DFT results

crystal; space group; case; method; density of states within about 0.4 eV of the Fermi level [states/eV per atom]
Fe2GePY; I4mm; sulfur on the phosphorus site, sublattice concentration 1/5; DFT (LDA); 0.642